DFT results

* 1T-PtSe2, Au-on-Pt substitution (Au_Pt), 1/9 substitution: LDA (VWN) N(E) within ~0.4 eV of EF 0.333 states/eV per atom
* hcp Ag (space group P6_3/mmc, No. 194), substitutional Li atom (Li_Ag), doped with 4.17% lithium: r²SCAN+SOC (remark: doubtful) N(E) within ~0.4 eV of EF 0.231 states/eV per atom
* Ca3 Ni4 Si4 (space group I-43m, No. 217), neutral Si antisite on the Ni site (Si_Ni), 33-atom supercell: r²SCAN N(E) within ~0.4 eV of EF 0.443 states/eV per atom
* Au1 C2 Cr4 Ge1 (space group P-6m2, No. 187), Mo-on-Cr substitution (Mo_Cr) (site 2 of 2), 1/16 substitution: GGA-PBEsol N(E) within ~0.4 eV of EF 0.976 states/eV per atom, total spin moment per cell 0.065 μB, maximum local spin moment 0.190 μB
* As4 Ti4 Zr3 (space group Immm, No. 71), neutral Ti antisite on the As site (Ti_As) (9-fold site), 33-atom supercell: r²SCAN N(E) within ~0.4 eV of EF 0.673 states/eV per atom
* B1 Co1 Mg1 (space group P4/nmm, No. 129), neutral Co monovacancy (V_Co), 24-atom supercell: r²SCAN+rVV10 N(E) within ~0.4 eV of EF 0.297 states/eV per atom
* Hf2Ti2VSe10, sheet: GGA-PBEsol N(E) within ~0.4 eV of EF 0.358 states/eV per atom, degree of spin polarisation around EF 34.48 %, maximum local spin moment 1.026 μB
* Nb2GaC MAX phase, Ti-on-Nb substitution (Ti_Nb), 1/16 substitution: OFR2 N(E) within ~0.4 eV of EF 0.407 states/eV per atom
* Al3 Fe1 Sc4 (space group P4/mmm, No. 123): mBEEF N(E) within ~0.4 eV of EF 0.321 states/eV per atom
* TaNb2C3 (space group C2/m): r²SCAN N(E) within ~0.4 eV of EF 0.328 states/eV per atom
* Cu2 La1 O4 S2 Sb2 (space group I4/mmm, No. 139), neutral Sb monovacancy (V_Sb), 44-atom supercell: rVV10 N(E) within ~0.4 eV of EF 0.447 states/eV per atom
* In1 Pt5 (space group P-62m, No. 189), Co-on-Pt substitution (Co_Pt) (next to 3 In and 9 Pt), doped with 20% cobalt: r²SCAN+rVV10 N(E) within ~0.4 eV of EF 0.771 states/eV per atom, degree of spin polarisation around EF -38.62 %, total spin moment per cell 2.228 μB, maximum local spin moment 2.114 μB
* Cu7 Pt4 Rh1 (space group P-3m1, No. 164), Ag-on-Pt substitution (Ag_Pt) (site 1 of 2), doped with 6.25% silver: r²SCAN N(E) within ~0.4 eV of EF 0.522 states/eV per atom
* S4 Se4 Ta1 W3 (space group Cm, No. 8), Sb-on-Se substitution (Sb_Se) (site 1 of 4), doped with 25% antimony: HSEsol N(E) within ~0.4 eV of EF 0.154 states/eV per atom
* AuSnSb (space group P213): GGA-PBEsol N(E) within ~0.4 eV of EF 0.413 states/eV per atom, shear modulus (VRH average) 23.69 GPa, Hill Young's modulus EH 64.88 GPa, C11 138.0 GPa, C12 55.01 GPa, C44 15.98 GPa
* Rh1 Sb1 Y1 (space group F-43m, No. 216), Lu-on-Y substitution (Lu_Y), 1/8 substitution: rMS-RPBEl N(E) within ~0.4 eV of EF 0.880 states/eV per atom
* PtAu4Ag (space group Cmmm): HSEsol N(E) within ~0.4 eV of EF 0.233 states/eV per atom
* Au1 Pd1 Sn4 (space group P4/mmm, No. 123), Cd-on-Sn substitution (Cd_Sn), doped with 6.25% cadmium: HSE06 N(E) within ~0.4 eV of EF 0.345 states/eV per atom
* Pd1 Zn8 (space group I4/mmm, No. 139): GAM N(E) within ~0.4 eV of EF 0.244 states/eV per atom
* Co2 Fe1 Ni4 Pt1 (space group P4mm, No. 99), neutral Ni antisite on the Pt site (Ni_Pt), 32-atom supercell: GGA-PBEsol N(E) within ~0.4 eV of EF 1.097 states/eV per atom, degree of spin polarisation around EF -52.42 %, total spin moment per cell 36.32 μB, maximum local spin moment 2.791 μB
* Cu1 Sn3 Sr3 (space group P-1, No. 2), neutral Sn monovacancy (V_Sn) (next to 3 Cu), 28-atom supercell: HSE06 N(E) within ~0.4 eV of EF 0.239 states/eV per atom
* Ni12 P7 Sc2 (space group P-6, No. 174), neutral P monovacancy (V_P) (3-fold site), 42-atom supercell: HISS N(E) within ~0.4 eV of EF 0.366 states/eV per atom
* Ga1 Ir7 (space group Fm-3m, No. 225), neutral C interstitial (C_i), 32-atom supercell: r²SCAN+rVV10 N(E) within ~0.4 eV of EF 0.754 states/eV per atom
* ZrTi5C6 (space group P4/mmm), B substituting for C (site 3 of 4), 1 in 24: r²SCAN N(E) within ~0.4 eV of EF 0.151 states/eV per atom